HSE06 hybrid DFT run on orthorhombic Na2Ta2O5F2 (Ima2) finished: calculated band gap = 4.78 eV